Crystal  Symmetry  Case  Theory  Remark  Result
(1 0 0)-oriented HfFeP surface  Pnma  9.3 Å film  MS-PBEl  -  DOS near EF (about ±0.2 eV) 0.562 states/eV per atom
Cu2CdSnSSe3  Cm  Cl_Se (site 2 of 2), 1 in 12  MACE-MPA-0 (machine-learned potential)  -  energy of substitution -0.2 eV
(0 0 1)-oriented La2Ni3Si2 surface  C2/m  17.8 Å film  WC  -  computed bandgap 0.0 eV
(0 1 0)-oriented CaTi2WO8 surface  C2/m  9.6 Å film  HSE06  -  ionization potential (IP) 8.0 eV
(11-20)-oriented CoNiCu2 surface  P3m1  5.0 Å film  PBEsol  -  work function 4.5 eV
(1 1 0)-oriented Sc5Ru4Rh surface  P4/mmm  4.5 Å film  optB88-vdW  -  work function 3.8 eV
GaAl4As3Sb2  I-4m2  (100) surface, 6.2 Å film  HSE06  -  computed smallest direct gap 0.857 eV
Au2AgZn  -  (110) film, about 10 Å thick, with Cu for the outermost Ag  r2SCAN  doubtful  DOS near EF (about ±0.2 eV) 0.213 states/eV per atom
(1 1 0)-oriented NbNi2Zn3 surface  P4/mmm  8.1 Å film  r2SCAN  -  mean distance to the closest neighbouring atom 2.483 angstrom; film thickness measured between the outermost atomic centers 6.335 angstrom; shortest interatomic distance 2.405 angstrom
spinel Mg2VO4  -  Li_V, 25% Li  r2SCAN  -  lattice parameter a 8.376 angstrom; mean dopant–neighbour distance over the 4 closest atoms 1.979 angstrom; volumetric strain based on volume per atom 1.757 %
AgAlO2  P63/mmc  Pt substituting for Ag, 1 in 8  r2SCAN+rVV10  doubtful  total spin moment ms of the cell 0.245 μB; largest local spin magnetic moment μ_spin 0.101 μB
MgTe  R3m  Bi substituting for Te (site 1 of 3), 1 in 21  r2SCAN+D3(BJ)  doubtful: it includes the strain energy of another functional's geometry  energy of substitution 2.9 eV
A15 Cr3Ge  -  Cd_Ge, 1 in 8  r2SCAN  -  energy of substitution 3.0 eV
MgScCu2  P63/mmc  -  r2SCAN  -  formation enthalpy -0.2 eV per atom
V3Mn2ReCo3Pt3  P-1  -  MACE-MPA-0 (machine-learned potential)  -  formation enthalpy -0.3 eV per atom
ordered Cu2Zn0.5Cd0.5SiS2Se2  P1  -  AM05  -  directionally averaged hole effective mass (harmonic mean) 0.422 m_0